Crystal  System  Functional  Remark  O K-edge XAS peak cross-section (1st of 2 peaks) [Mb]  O K-edge XAS peak cross-section (peak 2 of 2) [Mb]
InGaZnO4 with an amorphous structure  O atom (of a hydroxyl; neighbours Zn at 2.05 Å (which has 4 O), Zn at 2.09 Å (5 O), In at 2.28 Å (6 O); H at 0.971 Å; 0.97 Å from the defect) at interstitial H (charge +1; as a hydroxyl; nearest metals Zn at 2.3 Å, Zn at 2.3 Å, Zn at 2.5 Å, In at 2.6 Å and Ga at 2.9 Å), 1 eV broadening applied, energy calibrant: measured ZnO peak  LAK with a full core hole on r²SCAN geometries  not checked against measurements; a learned potential made the glass  1.70  0.46